First-principles data

| compound | case | theory | remark | result |
|---|---|---|---|---|
| short-circuited Mo(110)/Hf0.5Zr0.5O2(001)/Mo(110) capacitor with a polar Pca2_1 film | 8 cation planes thick, ordered alloy, bcc Mo strained to fit the film, abrupt single-domain model, polarization counted from cubic fluorite, polarized from bottom to top, with one O vacancy between cation planes 2 and 3 from the bottom, on a site that is fourfold in the bulk, one per 79 Å², neutral cell | r2SCAN+rVV10 | not checked against measurements | relaxed vacancy–Zr nearest-neighbor distance 2.09 angstrom; relaxed vacancy–O nearest-neighbor distance 2.39 angstrom; relaxed vacancy–Hf nearest-neighbor distance 2.22 angstrom |
| a shorted capacitor of polar (Pca21) Hf0.5Zr0.5O2 (111) between Ru(0001) electrodes | 6 cation planes thick, ordered alloy, hcp Ru strained to fit the film, abrupt single-domain model, polarization counted from cubic fluorite, polarized from bottom to top, with one O vacancy just above cation plane 4 from the bottom (by its place in the cubic fluorite), on a site that is threefold in the bulk, one per 45 Å², neutral cell | r2SCAN+rVV10 | not checked against measurements | relaxed vacancy–Zr nearest-neighbor distance 2.08 angstrom; relaxed vacancy–O nearest-neighbor distance 2.39 angstrom; relaxed vacancy–Hf nearest-neighbor distance 2.21 angstrom |
| a shorted capacitor of polar (Pca21) Hf0.5Zr0.5O2 (001) between Pt(110) electrodes | 8 cation planes thick, ordered alloy, fcc Pt strained to fit the film, abrupt single-domain model, polarization counted from cubic fluorite, polarized from bottom to top, with one O vacancy in the outermost layer at the bottom interface, one per 79 Å², neutral cell | r2SCAN+rVV10 | not checked against measurements; the electrode is strained by up to 5.7%; an electrode reconstructed | relaxed vacancy–Zr nearest-neighbor distance 2.25 angstrom; relaxed vacancy–Pt nearest-neighbor distance 1.92 angstrom; relaxed vacancy–O nearest-neighbor distance 2.40 angstrom; relaxed vacancy–Hf nearest-neighbor distance 2.27 angstrom |